First-principles data

NiPt$_{2}$Cs$_{2}$Se$_{4}$ [Fmmm, orthorhombic] was studied in DFT-r2SCAN, where its a-axis lattice constant equals 6.731 Å, its unit-cell edge length b equals 10.76 Å and its cell parameter along the c axis equals 14.53 Å. Within DFT-r2SCAN, Y$_{4}$CTe$_{2}$ [P$\bar{1}$, triclinic] is found to have an a-axis lattice constant of 3.914 Å, a unit-cell edge length b of 6.418 Å and a cell parameter along the c axis of 7.979 Å. Within DFT-r2SCAN, an Ag atom occupying a Pd lattice site ($\mathrm{Ag_{Pd}}$) in δ-Al$_{3}$Pd$_{2}$ (doped with 5.56% silver) is found to have an a-axis lattice constant of 4.227 Å, a cell parameter along the c axis of 5.166 Å, an average distance from the dopant site to its 11 nearest neighbors of 2.739 Å and a volume change per atom of 0.592 %. In substituting for Si (next to 1 Si, 5 Ti and 3 Zr) in Zr2Ti3Si4 [P21/c] (1 in 16) was studied in DFT-r2SCAN, where its a-axis lattice constant equals 6.847 Å, its unit-cell edge length b equals 6.874 Å, its cell parameter along the c axis equals 6.680 Å, its average distance from the dopant site to its 9 nearest neighbors equals 2.765 Å and its volume change per atom equals 1.757 %. A La atom occupying a Ba lattice site ($\mathrm{La_{Ba}}$) in SrBa [P6$_{3}$/mmc, hexagonal] (substituted fraction x = 1/18) was studied in DFT-r2SCAN, where its a-axis lattice constant equals 4.372 Å, its cell parameter along the c axis equals 14.40 Å, its average distance from the dopant site to its 12 nearest neighbors equals 4.291 Å and its volume change per atom equals -1.720 %. Within DFT-r2SCAN, Cs2TaBr2I4 [C2/m] is found to have an a-axis lattice constant of 11.03 Å, a unit-cell edge length b of 11.67 Å and a cell parameter along the c axis of 8.028 Å. Within DFT-r2SCAN, Mn [Fm-3m] is found to have an a-axis lattice constant of 3.471 Å. Within DFT-r2SCAN, a Sn atom occupying a Si lattice site ($\mathrm{Sn_{Si}}$) (site 3 of 3) in Ge$_{3}$Si$_{3}$C$_{4}$ [C2, monoclinic] (substituted fraction x = 1/15) is found to have an a-axis lattice constant of 4.636 Å, a unit-cell edge length b of 24.19 Å, a cell parameter along the c axis of 3.279 Å, an average distance from the dopant site to its 2 nearest neighbors of 2.194 Å and a volume change per atom of 1.066 %. A Pt atom occupying an Au lattice site ($\mathrm{Pt_{Au}}$) in Sn$_{3}$CuAu$_{2}$ [Cmcm, orthorhombic] (doped with 25% platinum) was studied in DFT-r2SCAN, where its a-axis lattice constant equals 4.186 Å, its unit-cell edge length b equals 22.17 Å, its cell parameter along the c axis equals 5.458 Å, its average distance from the dopant site to its 8 nearest neighbors equals 2.753 Å and its volume change per atom equals -2.410 %. Within DFT-PBEsol, Mn substituting for Ir in Ir2ZnAl [P4/mmm] (1 in 16) is found to have an a-axis lattice constant of 2.984 Å, a cell parameter along the c axis of 5.997 Å, an average distance from the dopant site to its 8 nearest neighbors of 2.626 Å and a volume change per atom of 0.080 %. I substituting for S (3-fold site) in Bi3S4 [R-3m] (1 in 16) was studied in r2SCAN+D3(BJ), where its a-axis lattice constant equals 4.245 Å, its cell parameter along the c axis equals 36.44 Å, its average distance from the dopant site to its 3 nearest neighbors equals 3.183 Å and its volume change per atom equals 3.503 %. Within DFT-r2SCAN, an In atom occupying an Ir lattice site ($\mathrm{In_{Ir}}$) in CuRhIrBa [R3m, rhombohedral] (substituted fraction x = 1/8) is found to have an a-axis lattice constant of 4.385 Å, a cell parameter along the c axis of 16.53 Å, an average distance from the dopant site to its 6 nearest neighbors of 2.611 Å and a volume change per atom of 1.024 %.